r2SCAN meta-GGA predicts that orthorhombic vanadia [Fdd2] (remark: elastically unstable) has an elastic constant (C11) of 25.0 GPa, an elastic constant (C12) of 0.7 GPa, an elastic constant (C13) of 8.0 GPa, an elastic constant (C22) of 33.9 GPa, an elastic constant (C23) of 1.0 GPa and an elastic constant (C33) of 7.6 GPa.
r2SCAN meta-GGA gives trigonal CaZrWO₆ [P3̄1c] an elastic constant (C11) of 264 GPa, an elastic constant (C12) of 135 GPa, an elastic constant (C13) of 58.7 GPa, an elastic constant (C33) of 104 GPa, an elastic constant (C44) of 45.3 GPa and an elastic constant (C15) of 11.7 GPa.
r2SCAN meta-GGA gives tetragonal YPt₂CuGa [I4̄m2] an electrons per atom (filled shells, Y 4d) of 1.9, a band centre from the Fermi level (filled shells, Y 4d) of -3.16 eV, an electrons per atom (filled shells, Pt 5d) of 9.1, a band centre from the Fermi level (filled shells, Pt 5d) of -3.57 eV, an electrons per atom (filled shells, Cu 3d) of 9.7 and a band centre from the Fermi level (filled shells, Cu 3d) of -2.76 eV.
r2SCAN+rVV10 gives Ag3InTiTe4 [P-43m] a mean Bader charge (Ag) of 0.11 e, a mean Bader charge (In) of 0.61 e, a mean Bader charge (Ti) of 1.43 e and a mean Bader charge (Te) of -0.59 e.